Relaxed structures from a DFT study of K on Al's site in Al7BN8 (Cm)

They can include metastable forms and reference structures, such as a clean host or a free molecule. Learned potentials proposed many of the starting structures, and made any amorphous part.

A periodic cell (Al41B6KN48, atomic moments summing to 1.5 μB), relaxed in r2SCAN with forces of up to 0.55 eV/Å left:
96
Lattice="9.7657 0 0.0055 4.8829 -9.1373 0.0027 -0.0177 0 -10.5579" pbc="T T T"
Al 4.994 -6.104 -10.549
Al 9.876 -3.037 -10.547
N 2.785 -0.004 -10.512
Al 7.292 -7.651 -9.632
N 5.404 -7.617 -9.607
Al 12.341 -7.542 -9.609
Al 2.477 -4.598 -9.649
N 5.489 -4.591 -9.635
Al 7.36 -4.547 -9.646
N 10.372 -4.55 -9.635
Al 7.459 -1.599 -9.612
Al 2.407 -1.493 -9.634
N 10.286 -1.523 -9.605
N 10.492 -7.231 -9.427
N 5.608 -1.911 -9.43
Al 4.948 -4.597 -7.861
Al 9.832 -4.545 -7.859
N 7.9 -7.739 -7.79
Al 4.94 -7.602 -7.828
Al 9.803 -7.59 -7.774
N 3.032 -4.696 -7.805
N 7.917 -4.448 -7.802
N 7.922 -1.663 -7.752
Al 4.921 -1.552 -7.775
Al 9.822 -1.539 -7.825
N 3.018 -1.406 -7.792
N 12.806 -7.482 -7.749
N 5.539 -6.091 -6.981
Al 7.372 -6.086 -6.976
N 10.593 -6.052 -6.982
B 12.219 -6.085 -6.974
Al 2.488 -3.059 -6.978
N 5.709 -3.089 -6.984
B 7.336 -3.06 -6.978
N 10.421 -3.049 -6.979
N 0.818 -0.002 -7.011
B 2.442 -0.005 -6.997
N 5.532 -0.002 -7.012
Al 7.377 -0.003 -6.975
N 12.753 -6.082 -5.387
N 7.87 -3.063 -5.389
N 2.985 -0.004 -5.404
Al 4.882 -6.094 -5.272
N 8.015 -6.087 -5.253
Al 9.884 -6.058 -5.255
N 3.133 -3.056 -5.255
Al 5.002 -3.084 -5.256
Al 9.764 -3.047 -5.269
Al 0.125 -0.002 -5.257
Al 4.88 -0.002 -5.285
N 8.012 -0.003 -5.248
N 5.508 -7.591 -4.372
Al 7.381 -7.588 -4.376
N 10.376 -7.614 -4.413
Al 12.258 -7.638 -4.379
Al 7.376 -4.607 -4.356
Al 2.494 -4.538 -4.359
Al 2.498 -1.555 -4.378
N 10.391 -1.55 -4.37
N 5.494 -1.527 -4.415
Al 7.375 -1.506 -4.381
N 5.498 -4.606 -4.34
N 10.381 -4.535 -4.338
N 12.841 -7.713 -2.553
Al 4.969 -7.617 -2.601
Al 9.827 -7.576 -2.645
Al 4.958 -4.566 -2.572
Al 9.84 -4.576 -2.571
Al 4.945 -1.567 -2.647
Al 9.854 -1.524 -2.599
N 7.961 -1.433 -2.555
N 7.925 -7.502 -2.529
N 7.925 -4.703 -2.516
N 3.043 -4.441 -2.518
N 3.043 -1.643 -2.532
N 5.861 -0.002 -2.151
B 7.384 -0.004 -1.855
N 0.613 -0.002 -1.762
N 5.719 -6.095 -1.739
B 7.341 -6.095 -1.714
N 10.425 -6.106 -1.716
Al 12.272 -6.098 -1.707
B 2.457 -3.05 -1.715
N 5.543 -3.036 -1.716
Al 7.389 -3.047 -1.709
N 10.602 -3.045 -1.736
Al 2.454 -0.003 -1.695
N 7.859 -6.102 -0.12
N 2.975 -3.041 -0.122
N 7.83 -0.003 -0.116
N 12.918 -6.064 0.004
Al 9.741 -6.016 -0.01
Al 4.856 -3.126 -0.013
N 8.034 -3.079 0.003
Al 0.037 -0.001 -0.007
K 5.157 -0.003 -0.002

A periodic cell (Al41B6KN48, charge +2, atomic moments summing to 2.9 μB), relaxed in r2SCAN with forces of up to 0.10 eV/Å left:
96
Lattice="9.7657 0 0.0055 4.8829 -9.1373 0.0027 -0.0177 0 -10.5579" pbc="T T T"
N 8.019 -3.071 -10.552
N 2.662 -0.003 -10.51
N 5.4 -7.635 -9.618
Al 7.266 -7.574 -9.585
Al 12.342 -7.544 -9.606
Al 2.484 -4.611 -9.637
N 5.496 -4.589 -9.632
N 10.379 -4.553 -9.63
Al 7.366 -4.533 -9.634
Al 2.381 -1.57 -9.588
Al 7.459 -1.598 -9.608
N 10.28 -1.507 -9.615
N 10.479 -7.237 -9.436
N 5.595 -1.903 -9.438
Al 4.952 -4.597 -7.854
Al 9.835 -4.545 -7.852
N 7.907 -7.739 -7.798
Al 4.941 -7.605 -7.814
Al 9.801 -7.593 -7.752
N 12.812 -7.484 -7.76
N 3.041 -4.703 -7.802
N 7.925 -4.442 -7.8
N 7.928 -1.661 -7.763
Al 4.917 -1.549 -7.754
Al 9.823 -1.537 -7.811
N 3.024 -1.406 -7.802
N 5.549 -6.093 -6.984
Al 7.38 -6.072 -6.969
N 10.601 -6.063 -6.992
B 12.232 -6.088 -6.978
Al 2.497 -3.072 -6.971
N 5.718 -3.078 -6.995
B 7.349 -3.055 -6.982
N 10.432 -3.049 -6.982
N 0.826 -0.002 -7.012
B 2.437 -0.003 -6.992
N 5.535 -0.002 -7.013
Al 7.382 -0.004 -6.979
N 12.758 -6.082 -5.394
N 7.875 -3.062 -5.396
N 2.989 -0.003 -5.415
Al 4.888 -6.093 -5.273
N 8.032 -6.092 -5.253
Al 9.9 -6.061 -5.251
N 3.149 -3.052 -5.255
Al 5.017 -3.08 -5.254
Al 9.771 -3.049 -5.27
Al 0.131 -0.002 -5.257
Al 4.884 -0.003 -5.283
N 8.022 -0.003 -5.258
N 5.514 -7.592 -4.368
Al 7.382 -7.586 -4.39
N 10.394 -7.628 -4.399
Al 12.28 -7.638 -4.389
Al 7.388 -4.608 -4.359
Al 2.506 -4.537 -4.362
Al 2.499 -1.557 -4.393
N 5.512 -1.514 -4.401
Al 7.398 -1.506 -4.391
N 10.396 -1.55 -4.365
N 5.51 -4.605 -4.345
N 10.393 -4.536 -4.342
Al 9.819 -7.537 -2.658
Al 4.936 -1.605 -2.66
Al 4.975 -7.61 -2.604
Al 4.966 -4.568 -2.582
Al 9.848 -4.575 -2.58
Al 9.858 -1.532 -2.601
N 12.846 -7.731 -2.546
N 7.93 -7.506 -2.523
N 7.93 -4.706 -2.509
N 3.048 -4.438 -2.512
N 3.046 -1.638 -2.526
N 7.964 -1.414 -2.548
N 5.865 -0.001 -2.132
B 7.416 -0.003 -1.859
Al 2.437 -0.003 -1.782
N 5.723 -6.093 -1.737
B 7.337 -6.081 -1.719
N 10.43 -6.105 -1.708
Al 12.277 -6.098 -1.708
B 2.454 -3.063 -1.72
N 5.546 -3.037 -1.711
Al 7.393 -3.046 -1.71
N 10.605 -3.048 -1.734
N 0.611 -0.002 -1.733
N 7.859 -6.105 -0.112
N 2.976 -3.039 -0.116
N 7.79 -0.003 -0.114
Al 5.01 -6.099 0.002
N 12.92 -6.072 0.007
Al 9.734 -5.99 -0.021
Al 4.852 -3.152 -0.023
Al 9.891 -3.044 0.004
K 4.997 -0.004 -0.005
Al 9.74 -0.002 -0.004

A periodic cell (Al41B6KN48, charge -1, atomic moments summing to 0.7 μB), relaxed in r2SCAN with forces of up to 0.18 eV/Å left:
96
Lattice="9.7657 0 0.0055 4.8829 -9.1373 0.0027 -0.0177 0 -10.5579" pbc="T T T"
N 7.756 -9.134 -10.509
Al 5.001 -6.12 -10.544
Al 9.885 -3.004 -10.541
Al 4.86 -9.129 -10.446
N 12.808 -9.13 -10.141
Al 2.478 -4.596 -9.668
N 5.497 -4.603 -9.654
Al 7.368 -4.539 -9.666
N 10.377 -4.519 -9.656
N 5.486 -7.59 -9.588
Al 7.352 -7.644 -9.633
Al 2.461 -1.484 -9.636
N 10.364 -1.533 -9.584
Al 12.299 -7.509 -9.506
Al 7.441 -1.615 -9.506
N 10.47 -7.208 -9.432
N 5.596 -1.942 -9.418
Al 4.96 -4.586 -7.877
Al 9.846 -4.545 -7.878
N 7.912 -7.735 -7.771
Al 4.95 -7.579 -7.833
Al 9.818 -7.569 -7.801
N 3.043 -4.666 -7.822
N 7.929 -4.461 -7.818
Al 4.93 -1.547 -7.783
Al 9.833 -1.545 -7.827
N 3.029 -1.393 -7.776
N 12.816 -7.402 -7.682
N 7.933 -1.724 -7.681
N 5.693 -9.13 -7.01
B 7.332 -9.13 -7.001
N 10.428 -9.126 -7.032
Al 12.273 -9.13 -7.024
N 5.546 -6.074 -6.973
Al 7.376 -6.081 -6.983
B 12.231 -6.067 -6.963
N 10.595 -6.027 -6.97
N 5.714 -3.097 -6.979
B 7.352 -3.063 -6.965
N 10.426 -3.053 -6.972
Al 2.49 -3.048 -6.986
N 7.862 -9.133 -5.402
N 12.756 -6.039 -5.382
N 7.873 -3.089 -5.385
Al 4.992 -9.131 -5.267
Al 9.759 -9.129 -5.312
N 12.877 -9.131 -5.277
Al 4.881 -6.085 -5.27
Al 9.859 -6.027 -5.271
Al 4.976 -3.098 -5.275
N 3.111 -3.05 -5.253
Al 9.764 -3.042 -5.267
N 7.994 -6.076 -5.249
N 10.352 -7.582 -4.462
Al 12.227 -7.602 -4.465
N 5.47 -1.542 -4.467
Al 7.346 -1.524 -4.468
N 5.498 -7.592 -4.37
Al 7.372 -7.584 -4.38
Al 2.487 -1.542 -4.383
N 10.379 -1.532 -4.368
N 5.487 -4.6 -4.332
Al 7.363 -4.603 -4.346
Al 2.48 -4.525 -4.349
N 10.37 -4.523 -4.328
Al 9.809 -7.567 -2.681
Al 4.926 -1.556 -2.687
N 12.818 -7.729 -2.64
Al 4.96 -7.628 -2.596
Al 4.947 -4.558 -2.566
Al 9.83 -4.567 -2.562
Al 9.844 -1.495 -2.593
N 7.936 -1.397 -2.642
N 7.906 -7.493 -2.534
N 7.914 -4.676 -2.513
N 3.032 -4.451 -2.516
N 3.022 -1.635 -2.538
B 12.131 -9.133 -2.355
N 10.72 -9.13 -2.291
N 5.461 -9.13 -1.691
Al 7.325 -9.133 -1.667
N 5.703 -6.093 -1.745
B 7.337 -6.086 -1.708
N 10.417 -6.108 -1.729
Al 12.261 -6.126 -1.703
B 2.452 -3.041 -1.713
N 5.536 -3.014 -1.733
Al 7.38 -3.003 -1.707
N 10.586 -3.028 -1.742
N 7.875 -6.083 -0.143
N 2.987 -3.044 -0.142
N 12.923 -6.088 0.005
Al 9.761 -6.019 0
Al 4.869 -3.121 -0.013
N 8.039 -3.041 0.003
K 5.287 -0.016 -0.032

A periodic cell (Al41B6KN48, charge +1, atomic moments summing to 2.2 μB), relaxed in r2SCAN with forces of up to 0.12 eV/Å left:
96
Lattice="9.7657 0 0.0055 4.8829 -9.1373 0.0027 -0.0177 0 -10.5579" pbc="T T T"
Al 4.995 -6.098 -10.551
Al 9.877 -3.045 -10.548
N 2.757 -0.003 -10.507
N 5.396 -7.614 -9.605
Al 7.28 -7.637 -9.62
Al 12.373 -7.547 -9.61
Al 2.478 -4.603 -9.643
N 5.488 -4.579 -9.632
N 10.373 -4.562 -9.63
Al 7.359 -4.541 -9.639
Al 7.489 -1.595 -9.614
Al 2.397 -1.505 -9.623
N 10.275 -1.527 -9.603
N 10.5 -7.232 -9.431
N 5.615 -1.907 -9.436
Al 4.946 -4.596 -7.856
Al 9.83 -4.546 -7.854
N 7.9 -7.736 -7.792
Al 4.945 -7.6 -7.819
Al 9.793 -7.596 -7.762
N 12.812 -7.485 -7.753
N 3.033 -4.701 -7.803
N 7.917 -4.444 -7.801
N 7.927 -1.66 -7.756
Al 4.91 -1.548 -7.767
Al 9.827 -1.542 -7.816
N 3.017 -1.408 -7.794
N 5.542 -6.087 -6.98
Al 7.374 -6.081 -6.975
N 10.593 -6.064 -6.989
B 12.226 -6.088 -6.978
Al 2.491 -3.063 -6.977
N 5.71 -3.078 -6.991
B 7.342 -3.056 -6.981
N 10.425 -3.055 -6.977
N 0.821 -0.002 -7.009
B 2.437 -0.004 -6.992
N 5.532 -0.003 -7.016
Al 7.379 -0.004 -6.979
N 12.75 -6.08 -5.391
N 7.867 -3.064 -5.393
N 2.984 -0.004 -5.406
Al 4.881 -6.09 -5.272
N 8.021 -6.092 -5.253
Al 9.889 -6.064 -5.252
N 3.138 -3.051 -5.255
Al 5.006 -3.078 -5.254
Al 9.764 -3.053 -5.27
Al 0.125 -0.003 -5.257
Al 4.877 -0.003 -5.287
N 8.014 -0.003 -5.255
N 5.505 -7.589 -4.374
Al 7.375 -7.589 -4.379
N 10.386 -7.629 -4.4
Al 12.271 -7.638 -4.386
Al 7.381 -4.609 -4.359
Al 2.498 -4.535 -4.361
Al 2.491 -1.555 -4.382
N 10.387 -1.554 -4.371
N 5.503 -1.513 -4.402
Al 7.389 -1.506 -4.388
N 5.502 -4.602 -4.343
N 10.385 -4.54 -4.34
Al 9.806 -7.546 -2.654
Al 4.923 -1.597 -2.656
N 12.842 -7.725 -2.551
Al 4.974 -7.616 -2.604
Al 4.96 -4.566 -2.577
Al 9.843 -4.576 -2.575
Al 9.857 -1.527 -2.601
N 7.96 -1.419 -2.552
N 7.921 -7.503 -2.526
N 7.926 -4.701 -2.515
N 3.044 -4.444 -2.517
N 3.037 -1.641 -2.529
N 5.871 -0.002 -2.143
B 7.426 -0.004 -1.854
N 0.61 -0.002 -1.763
N 5.717 -6.091 -1.739
B 7.334 -6.087 -1.716
N 10.425 -6.11 -1.708
Al 12.273 -6.099 -1.707
B 2.45 -3.057 -1.718
N 10.6 -3.05 -1.736
N 5.542 -3.033 -1.711
Al 7.391 -3.046 -1.709
Al 2.446 -0.003 -1.705
N 7.851 -6.101 -0.115
N 2.968 -3.042 -0.118
N 7.833 -0.003 -0.122
N 12.919 -6.064 0.003
Al 9.725 -6.005 -0.016
Al 4.842 -3.135 -0.019
N 8.036 -3.08 0.002
Al 0.052 -0.002 -0.009
K 5.11 0 -0.006

A periodic cell (Al41B6KN48, charge -2), relaxed in r2SCAN with forces of up to 0.32 eV/Å left:
96
Lattice="9.7657 0 0.0055 4.8829 -9.1373 0.0027 -0.0177 0 -10.5579" pbc="T T T"
N 8.029 -3.023 -10.552
Al 4.849 -6.1 -10.514
Al 2.544 -1.632 -9.76
Al 12.203 -4.622 -9.65
Al 7.355 -4.535 -9.716
N 10.406 -1.486 -9.663
N 4.85 -7.665 -9.594
N 10.35 -7.611 -9.608
Al 12.388 -7.607 -9.636
N 5.465 -4.576 -9.65
N 10.333 -4.602 -9.635
N 5.584 -1.6 -9.644
Al 7.406 -1.561 -9.647
K 7.254 -7.83 -9.428
N 3.153 -1.817 -8.059
Al 4.928 -4.587 -7.872
Al 9.812 -4.56 -7.866
Al 4.946 -1.6 -7.918
Al 9.936 -1.492 -7.861
Al 9.866 -7.653 -7.785
Al 4.796 -7.572 -7.796
N 3.008 -4.814 -7.803
N 7.905 -4.454 -7.826
N 7.988 -1.6 -7.827
N 12.673 -7.508 -7.689
N 8.069 -7.697 -7.24
N 5.531 -6.09 -6.984
N 10.556 -6.076 -6.987
B 12.177 -6.127 -6.984
Al 2.508 -3.144 -7.046
N 5.737 -3.079 -7.026
B 7.345 -3.049 -7.011
N 10.427 -3.047 -7.009
N 5.509 -0.099 -6.982
Al 7.34 -0.049 -6.959
N 5.747 -9.034 -6.939
Al 7.379 -6.022 -6.878
B 7.259 -8.718 -6.603
N 7.854 -3.003 -5.498
N 12.746 -6.111 -5.382
Al 4.866 -6.081 -5.259
N 3.132 -3.058 -5.31
Al 9.744 -3.063 -5.298
Al 5 -3.035 -5.281
Al 4.836 -0.01 -5.273
Al 4.967 -9.129 -5.207
N 7.8 -9.127 -5.219
N 12.873 -9.134 -5.235
Al 9.853 -6.075 -5.243
N 7.978 -6.003 -5.131
N 10.327 -7.637 -4.358
Al 12.22 -7.639 -4.363
Al 2.521 -4.551 -4.399
N 5.481 -4.577 -4.356
Al 7.361 -4.464 -4.383
N 10.435 -4.538 -4.402
Al 2.441 -1.616 -4.381
N 10.33 -1.565 -4.363
N 5.482 -1.506 -4.356
Al 7.366 -1.499 -4.359
N 5.472 -7.574 -4.321
Al 7.344 -7.501 -4.25
N 8.064 -4.181 -2.784
Al 4.9 -7.655 -2.559
Al 9.806 -7.6 -2.561
Al 4.991 -4.567 -2.564
N 3.064 -4.478 -2.572
Al 9.825 -4.504 -2.638
N 3.014 -1.736 -2.611
Al 4.915 -1.537 -2.571
Al 9.805 -1.543 -2.577
N 12.776 -7.706 -2.537
N 7.9 -1.292 -2.526
N 7.868 -7.517 -2.434
N 10.591 -9.122 -1.787
N 10.379 -6.057 -1.774
B 7.309 -0.001 -1.757
N 5.689 -6.158 -1.683
Al 12.212 -6.072 -1.748
B 2.475 -3.1 -1.749
N 5.543 -3.038 -1.709
N 10.627 -3.045 -1.743
Al 7.389 -2.931 -1.719
Al 2.501 -0.128 -1.723
N 0.649 -0.023 -1.713
B 7.223 -6.415 -1.482
N 7.899 -5.93 -0.305
N 2.98 -3.175 -0.213
N 3.343 -0.366 -0.199
N 7.787 -0.045 -0.19
Al 9.756 -6.115 -0.025
N 12.777 -6.063 -0.033
Al 9.91 -3.056 0.006
Al 4.868 -3.043 0.003
Al 5.093 -0.055 0.004
Al 9.665 -0.039 -0.018

A periodic cell (Al41B6KN48, charge -1, atomic moments summing to 0.7 μB), relaxed in r2SCAN with forces of up to 0.20 eV/Å left:
96
Lattice="9.7657 0 0.0055 4.8829 -9.1373 0.0027 -0.0177 0 -10.5579" pbc="T T T"
Al 4.865 -6.106 -10.507
N 8.022 -3.037 -10.546
Al 7.35 -4.553 -9.699
Al 2.505 -1.698 -9.712
N 5.577 -1.608 -9.651
N 10.404 -1.484 -9.658
N 4.896 -7.672 -9.595
N 10.313 -7.619 -9.612
Al 12.377 -7.594 -9.624
N 5.462 -4.579 -9.644
N 10.332 -4.602 -9.638
Al 12.202 -4.629 -9.636
Al 7.408 -1.575 -9.638
K 7.299 -7.976 -9.482
N 3.151 -1.786 -8.042
Al 4.931 -4.584 -7.865
Al 9.816 -4.553 -7.86
Al 4.952 -1.593 -7.912
Al 4.808 -7.565 -7.798
Al 9.85 -7.645 -7.778
N 3.011 -4.801 -7.799
N 7.911 -4.444 -7.824
N 7.983 -1.598 -7.824
Al 9.923 -1.485 -7.848
N 12.68 -7.497 -7.698
N 8.037 -7.689 -7.275
N 5.527 -6.083 -6.979
N 10.552 -6.074 -6.988
B 12.175 -6.119 -6.981
Al 2.507 -3.134 -7.036
N 5.736 -3.072 -7.029
B 7.346 -3.042 -7.009
N 10.428 -3.035 -7.005
N 5.505 -0.086 -6.986
Al 7.336 -0.037 -6.963
N 5.745 -9.031 -6.935
Al 7.373 -6.013 -6.888
B 7.248 -8.708 -6.606
N 7.857 -2.995 -5.495
N 12.743 -6.104 -5.382
Al 4.865 -6.074 -5.259
Al 9.748 -3.055 -5.293
N 3.136 -3.049 -5.301
Al 5.005 -3.036 -5.286
Al 4.835 -0.003 -5.278
Al 4.964 -9.121 -5.205
N 7.796 -9.113 -5.223
N 12.871 -9.126 -5.238
Al 9.854 -6.067 -5.241
N 7.98 -6 -5.141
N 10.323 -7.634 -4.359
Al 12.215 -7.633 -4.366
N 5.485 -4.573 -4.356
Al 2.519 -4.546 -4.397
Al 7.368 -4.462 -4.382
N 10.436 -4.531 -4.401
Al 2.443 -1.607 -4.386
N 10.334 -1.554 -4.353
N 5.482 -1.501 -4.367
Al 7.365 -1.493 -4.368
N 5.47 -7.569 -4.319
Al 7.342 -7.485 -4.257
N 8.063 -4.204 -2.769
Al 4.891 -7.646 -2.564
Al 9.812 -7.59 -2.568
Al 4.995 -4.571 -2.569
N 3.064 -4.468 -2.564
Al 9.831 -4.506 -2.64
N 3.035 -1.72 -2.587
Al 4.946 -1.548 -2.594
Al 9.797 -1.547 -2.574
N 12.77 -7.707 -2.532
N 7.896 -1.294 -2.524
N 7.868 -7.519 -2.422
N 10.585 -9.127 -1.8
B 12.197 -9.135 -1.767
N 10.375 -6.055 -1.763
B 2.473 -3.102 -1.752
Al 2.463 -0.107 -1.796
N 5.684 -6.159 -1.681
Al 12.208 -6.067 -1.742
N 5.546 -3.043 -1.713
N 10.631 -3.041 -1.737
Al 7.391 -2.942 -1.718
N 0.637 -0.019 -1.707
B 7.21 -6.412 -1.473
N 7.877 -5.964 -0.277
N 2.999 -3.159 -0.215
N 3.365 -0.44 -0.246
N 7.765 -0.037 -0.177
Al 9.738 -6.112 -0.024
N 12.786 -6.06 -0.027
Al 4.893 -3.066 0
Al 9.897 -3.06 0.006
Al 5.206 -0.059 -0.005
Al 9.647 -0.041 -0.014

A periodic cell (Al104B15KN120, charge -2), relaxed in r2SCAN with forces of up to 0.18 eV/Å left:
240
Lattice="9.7746 -9.1373 5.2844 -9.7746 -9.1373 -5.2844 4.8652 -9.1373 -10.5552" pbc="T T T"
N -1.689 -20.113 -13.347
Al 0.041 -22.856 -13.13
Al -4.955 -16.691 -13.064
Al 0.052 -13.706 -13.139
Al 0.068 -16.788 -13.046
N -1.716 -16.823 -12.518
N 0.872 -21.364 -12.274
N 0.65 -18.351 -12.263
N -4.24 -15.203 -12.25
N 0.817 -15.221 -12.267
Al -2.395 -15.141 -12.142
B -2.505 -17.842 -11.87
N 2.982 -21.302 -10.653
N 2.971 -15.227 -10.667
N -1.92 -12.163 -10.669
N 3.023 -24.275 -10.578
Al -0.036 -18.27 -10.555
Al 4.875 -24.365 -10.515
Al 0.123 -21.307 -10.544
Al 4.873 -21.325 -10.541
N -1.958 -18.261 -10.494
N 3.121 -18.264 -10.524
Al -4.91 -15.197 -10.526
Al 0.095 -15.214 -10.514
Al 4.867 -15.227 -10.539
Al -0.02 -12.18 -10.549
N 3.133 -12.19 -10.534
N -1.776 -15.142 -10.407
N 5.533 -10.622 -9.651
N 4.822 -25.946 -9.592
Al 2.444 -22.842 -9.634
N 5.477 -22.843 -9.631
N 0.599 -19.761 -9.628
Al 2.481 -19.753 -9.64
N 5.482 -19.819 -9.622
N 0.591 -16.77 -9.63
Al 2.476 -16.777 -9.642
N -4.286 -16.692 -9.596
N 5.479 -16.727 -9.621
N -4.288 -13.699 -9.614
Al -2.415 -13.666 -9.572
N 0.614 -13.669 -9.624
Al 2.493 -13.672 -9.639
N 5.492 -13.734 -9.623
N 0.6 -10.693 -9.628
Al 2.476 -10.701 -9.648
Al -2.404 -16.642 -9.531
Al 4.938 -22.843 -7.853
Al 0.067 -19.798 -7.853
Al 9.818 -19.822 -7.852
Al 9.82 -16.752 -7.855
N -6.75 -10.86 -7.905
Al 0.067 -10.639 -7.854
Al 5.054 -10.615 -7.853
N 3.021 -22.958 -7.801
N 7.909 -22.718 -7.806
N 7.903 -19.931 -7.784
Al 4.943 -19.778 -7.847
N 3.027 -19.66 -7.795
N 3.027 -16.868 -7.796
Al 4.95 -16.76 -7.842
Al 0.075 -16.723 -7.843
N 7.911 -16.666 -7.796
N 7.902 -13.942 -7.772
N -1.84 -13.795 -7.752
Al -4.831 -13.676 -7.84
Al 0.078 -13.693 -7.846
Al 4.965 -13.681 -7.844
N 3.05 -13.571 -7.808
Al -4.836 -10.653 -7.84
N 3.09 -10.713 -7.829
N -1.837 -10.526 -7.796
N -1.841 -16.597 -7.732
N 2.939 -7.437 -7.676
N 0.651 -21.307 -6.988
Al 2.489 -21.318 -6.994
N 5.694 -21.312 -7.007
B 7.324 -21.303 -6.999
N 10.414 -21.33 -6.984
N 0.815 -18.261 -7.01
B 2.446 -18.255 -6.992
N 5.536 -18.274 -6.976
Al 7.382 -18.283 -6.958
N 10.553 -18.291 -7.027
B 7.356 -15.25 -7.004
N -4.062 -15.206 -6.994
N 0.666 -15.211 -6.985
Al 2.511 -15.211 -6.976
N 5.7 -15.238 -7.007
N 10.407 -15.241 -7.008
B -7.309 -12.256 -7.036
Al 7.406 -12.259 -7.012
N -4.227 -12.166 -6.991
Al -2.387 -12.152 -6.955
N 0.838 -12.159 -7.022
N 5.558 -12.16 -6.992
B 2.483 -12.14 -7.003
N -4.004 -9.112 -7.038
B -2.415 -9.114 -7.016
N 0.649 -9.139 -6.977
Al 2.481 -9.127 -6.952
B -2.427 -15.204 -6.949
N 5.757 -9.024 -6.926
N 12.667 -18.352 -5.472
N -6.795 -12.321 -5.508
N 2.988 -12.129 -5.502
N -6.435 -9.506 -5.487
N 2.969 -18.258 -5.395
N 7.901 -15.255 -5.389
N -1.9 -15.213 -5.375
N -1.886 -9.115 -5.388
N 2.969 -6.074 -5.365
N 3.127 -21.327 -5.281
Al 0.12 -18.268 -5.255
Al 4.872 -18.265 -5.26
Al 14.549 -18.331 -5.298
Al 9.815 -15.255 -5.261
Al 0.002 -15.214 -5.266
Al -4.895 -12.158 -5.271
N -1.704 -12.183 -5.253
Al 0.161 -12.178 -5.255
Al 4.886 -12.186 -5.278
N 8.025 -12.168 -5.262
Al -4.698 -9.196 -5.274
Al 0.001 -9.124 -5.262
Al 5.001 -21.301 -5.246
N 8.037 -18.267 -5.238
Al 9.937 -18.258 -5.237
N 3.146 -15.211 -5.248
Al 5.031 -15.22 -5.248
N 3.128 -9.121 -5.225
Al 4.989 -9.117 -5.187
Al 0.092 -6.091 -5.244
Al -7.204 -10.776 -4.479
N 0.601 -19.82 -4.372
Al 2.481 -19.839 -4.405
Al -2.394 -16.778 -4.359
Al 7.389 -16.778 -4.352
N 0.605 -16.723 -4.351
Al 2.485 -16.693 -4.35
Al 12.472 -16.719 -4.357
N -4.269 -13.671 -4.35
Al -2.381 -13.65 -4.351
N 0.649 -13.729 -4.358
N 5.579 -13.679 -4.406
Al 7.433 -13.687 -4.381
Al 2.534 -13.65 -4.432
N -4.134 -10.713 -4.374
Al -2.313 -10.69 -4.357
Al -2.44 -7.584 -4.354
N 0.595 -4.541 -4.354
Al 2.477 -4.531 -4.37
N 5.498 -19.759 -4.346
Al 7.381 -19.745 -4.349
N 5.492 -16.772 -4.342
N 10.473 -16.732 -4.343
N 10.348 -13.716 -4.338
N 5.466 -10.687 -4.33
Al 7.347 -10.729 -4.315
N 0.631 -10.63 -4.343
Al 2.515 -10.63 -4.344
N -4.346 -7.597 -4.327
N 0.608 -7.626 -4.34
Al 2.486 -7.626 -4.341
K -7.397 -7.833 -4.164
N 3.221 -13.328 -2.812
Al 0.044 -16.806 -2.578
Al 9.89 -16.751 -2.585
Al 4.96 -16.727 -2.556
Al 0.144 -13.712 -2.569
Al 9.827 -13.682 -2.562
Al 4.994 -13.636 -2.634
Al -4.761 -10.738 -2.636
Al 0.098 -10.675 -2.56
Al 0.053 -7.603 -2.567
Al 0.054 -4.589 -2.577
N 3.029 -4.479 -2.551
N -1.855 -16.884 -2.525
N 7.96 -16.86 -2.521
N 3.009 -16.657 -2.481
N -1.79 -13.588 -2.527
N 7.927 -13.568 -2.51
N -1.799 -10.791 -2.505
N 7.93 -10.777 -2.492
Al 4.932 -10.644 -2.55
N 3.022 -10.41 -2.482
N 3.035 -7.707 -2.504
Al 4.942 -7.601 -2.538
N -1.866 -7.498 -2.513
N -1.857 -4.704 -2.521
Al 2.512 -18.394 -1.735
N 0.66 -18.304 -1.712
N 0.817 -15.309 -1.693
Al -2.402 -15.219 -1.735
N 5.546 -15.191 -1.748
Al 7.386 -15.22 -1.708
N 10.56 -15.202 -1.703
B 12.185 -15.238 -1.677
B -2.4 -12.205 -1.703
N 0.685 -12.189 -1.693
B 7.341 -12.164 -1.692
Al 2.532 -12.09 -1.724
N 5.752 -12.149 -1.713
Al -2.38 -9.166 -1.698
N 0.814 -9.122 -1.723
B 2.464 -9.113 -1.724
N 5.544 -9.123 -1.702
Al 7.382 -9.13 -1.68
B -2.439 -6.086 -1.705
N 0.647 -6.092 -1.705
Al 2.489 -6.088 -1.69
Al -2.382 -3.055 -1.702
N 0.807 -3.068 -1.746
B 2.352 -15.557 -1.513
N 3.009 -15.064 -0.326
N 7.868 -12.188 -0.099
N 2.983 -9.127 -0.095
Al 4.847 -15.236 -0.037
N 7.99 -15.234 0.038
Al 5.009 -12.187 0.021
Al 9.757 -12.184 0.009
N 3.138 -12.146 0.025
Al 0.131 -9.133 0.03
Al 4.878 -9.134 0.016
N 8.019 -9.136 0.041
N 3.14 -6.121 0.031
Al 5.013 -6.081 0.044
Al 0.15 -3.048 0.027
Al 2.492 -13.675 0.85
N 5.478 -13.744 0.919
Al 7.359 -13.743 0.921
Al 2.497 -10.681 0.924
N 5.497 -10.638 0.928
Al 7.376 -10.635 0.918
Al 2.496 -7.595 0.927
N 5.505 -7.637 0.925
Al 2.51 -4.63 0.922
Al 9.845 -10.676 2.695
N 7.924 -10.564 2.742
B 7.311 -9.18 3.57
